First-principles data

* BiAl3O6 in Cm: LDA (remark: doubtful) m_h* (harmonic average over directions) 3.224 m₀
* ScZr2V in Pmm2: PBE ΔH_f 0.21 eV per atom